First-principles data

- bare monoclinic HfO2(001), C atom (bonded to 3 H and Si; one of 2 alike) of intact adsorbed SiMe2(NMe2)2, coverage 0.95 per nm²: HSE06 ΔSCF on r2SCAN+rVV10 geometries (remark: its lab check passed, but had no case like this; the surface is metastable, as it has a lower form; a bond of the surface opens) C 1s binding energy (referenced to the vacuum level of the adsorbate-free surface, calibrated to one measured line) 290.02 eV
- β-Si3N4(0001) termination carrying 6.0 NH2 + 6.0 NH per nm², C atom (in C4FeO4; bonded to O and Fe; one of 4 alike) of the adsorbed product of the step Fe(CO)5 → Fe(CO)4* + CO, surface coverage 0.67 nm⁻²: HSE06 ΔSCF on r2SCAN+rVV10 geometries (remark: its lab check passed, but had no case like this; the product may have lower forms; less sure, as electrons probably drifted into a level that the hole pulls down) C 1s binding energy (referenced to the vacuum level of the adsorbate-free surface, calibrated to one measured line) 291.19 eV
- bare monoclinic-phase ZrO2 (-111) substrate, C atom (bonded to 2 H, C and Al; C-C 1.54 Å, C-Al 1.98 Å) of intact adsorbed AlEt3, surface coverage 0.75 nm⁻²: PBEsol ΔSCF on r2SCAN+rVV10 geometries (remark: its lab check passed, but had no case like this) C 1s binding energy (referenced to the vacuum level of the adsorbate-free surface, calibrated to one measured line) 288.13 eV
- chlorinated α-Al2O3 (0001), terminal Cl at 5.1 nm⁻², bridging OH at 5.1 nm⁻², C atom (in C9H21O3Ti; bonded to 3 H and C; one of 6 alike) of the adsorbed product of the step O-H* + Ti(OiPr)4 → O-Ti(OiPr)3* + iPrOH, surface coverage 0.73 nm⁻²: r2SCAN ΔSCF on r2SCAN+rVV10 geometries (remark: its lab check passed, but had no case like this; the product may have lower forms) C 1s binding energy (referenced to the vacuum level of the adsorbate-free surface, calibrated to one measured line) 291.22 eV
- clean Cu(111), C atom (bonded to 3 H and O; one of 3 alike) of intact adsorbed SiPh(OMe)3, surface coverage 0.67 nm⁻²: r2SCAN ΔSCF on r2SCAN+rVV10 geometries (remark: its lab check passed, but had no case like this) C 1s core-level binding energy relative to EF (calibrated against one experimental peak) 286.67 eV
- dimerized (100) surface of Si0.5Ge0.5 with (2×1) periodicity and one chlorine atom adsorbed on each dimer atom, C atom (bonded to H and 2 C; one of 5 alike) of intact adsorbed aniline, surface coverage 0.82 nm⁻²: HSE06 ΔSCF on r2SCAN+rVV10 geometries (remark: one random arrangement of the alloy) C 1s binding energy (referenced to the vacuum level of the adsorbate-free surface, calibrated to one measured line) 290.39 eV
- Si(100)-(2×1), with one NH2 and one H on each dimer, and every NH2 on the same side of the row, C atom (bonded to 3 H and C; one of 2 alike) of intact adsorbed AlMe2(OiPr), coverage 0.85 per nm²: r2SCAN ΔSCF on r2SCAN+rVV10 geometries (remark: its lab check passed, but had no case like this) C 1s binding energy (referenced to the vacuum level of the adsorbate-free surface, calibrated to one measured line) 288.78 eV
- SiO2 (amorphous, dried, strained and exposed Si, free OH: 1.4/nm²), C atom (bonded to 3 H and C; one of 3 alike) of intact adsorbed (3-aminopropyl)triethoxysilane, surface coverage 0.69 nm⁻²: r2SCAN ΔSCF on r2SCAN+rVV10 geometries (remark: its lab check passed, but had no case like this; one small patch, and a learned potential made the glass; the surface is metastable, as it has a lower form) C 1s binding energy (referenced to the vacuum level of the adsorbate-free surface, calibrated to one measured line) 290.96 eV
- surface-hydroxylated anatase TiO2(001) (4.7 OH_t/nm²), C atom (in C7H20NSi, which has no bond to the surface; bonded to 3 H and C; 2.3 Å above the adsorbate-free surface's top heavy atom) of reacted SiMe3(NEt2) (turned into C7H20NSi (with H from the slab, with no bond to the surface)), surface coverage 0.78 nm⁻²: r2SCAN ΔSCF on r2SCAN+rVV10 geometries (remark: its lab check passed, but had no case like this; the real surface's full reconstruction is left out; other products may be lower) C 1s binding energy (referenced to the vacuum level of the adsorbate-free surface, calibrated to one measured line) 290.76 eV
- bare Ge(100) p(2×2) surface with tilted dimers, C atom (in CO; bonded to O, and to Ge of the surface) of reacted W(CO)6 (split into C5O5W (on Ge) and CO (on Ge)), surface coverage 0.78 nm⁻²: r2SCAN ΔSCF on r2SCAN+rVV10 geometries (remark: its lab check passed, but had no case like this; other products may be lower; less sure, as electrons probably drifted into a level that the hole pulls down) C 1s binding energy (referenced to the vacuum level of the adsorbate-free surface, calibrated to one measured line) 291.45 eV
- clean Rh(111), C atom (in CH3; bonded to 3 H, and to 2 Rh of the surface) of the adsorbed product of the step OMe* → O* + CH3* (earlier: OMe is adsorbed alone), surface coverage 1.01 nm⁻²: r2SCAN ΔSCF on r2SCAN+rVV10 geometries (remark: the product may have lower forms) C 1s core-level binding energy relative to EF (calibrated against one experimental peak) 283.45 eV
- GaN(10-10) (clean surface), C atom (bonded to H and 2 O, and to N of the surface) of intact adsorbed HCOOH, surface coverage 1.01 nm⁻²: HSE06 ΔSCF on r2SCAN+rVV10 geometries (remark: its lab check passed, but had no case like this; at best metastable, as a reacted form is lower) C 1s binding energy (referenced to the vacuum level of the adsorbate-free surface, calibrated to one measured line) 292.64 eV
- hydroxylated β-Ga2O3(010) (5.8 terminal OH/nm², 5.8 bridging OH/nm²), C atom (in C2F3O2; bonded to 2 O and C) of the adsorbed product of the step OH* + CF3COOH → O2CCF3* + H2O, surface coverage 0.73 nm⁻²: PBEsol ΔSCF on r2SCAN+rVV10 geometries (remark: its lab check passed, but had no case like this; the product may have lower forms; less sure, as electrons probably drifted into a level that the hole pulls down) C 1s binding energy (referenced to the vacuum level of the adsorbate-free surface, calibrated to one measured line) 293.97 eV
- clean Al(111), C atom (bonded to 3 H and Si; one of 2 alike) of intact adsorbed SiMe2(NMe2)2, surface coverage 0.91 nm⁻²: RPBE ΔSCF on r2SCAN+rVV10 geometries (remark: its lab check passed, but had no case like this; the hole is probably overscreened in this small cell) C 1s core-level binding energy relative to EF (calibrated against one experimental peak) 285.04 eV
- hydroxylated hexagonal La2O3(0001) (10.0 OH/nm²), C atom (in C6H6N; bonded to N and 2 C) of the adsorbed product of the step OH* + aniline → NHPh* + H2O, surface coverage 0.83 nm⁻²: PBEsol ΔSCF on r2SCAN+rVV10 geometries (remark: its lab check passed, but had no case like this; one of several forms of this termination; the surface is metastable, as it has a lower form; the product may have lower forms; a little less sure, as it converged slowly) C 1s binding energy (referenced to the vacuum level of the adsorbate-free surface, calibrated to one measured line) 289.32 eV
- ZnO(0001) (wurtzite, hydroxylated, 5.6 bridging OH/nm²), C atom (in CH3O; bonded to 3 H and O) of the adsorbed product of the step OH* + MeOH → OMe* + H2O, surface coverage 0.92 nm⁻²: PBEsol ΔSCF on r2SCAN+rVV10 geometries (remark: the slab has an unscreened polarization field; the slab's own field lowers the top's lines by roughly 0.2 eV against the substrate's; the product may have lower forms) C 1s binding energy (referenced to the vacuum level of the adsorbate-free surface, calibrated to one measured line) 289.72 eV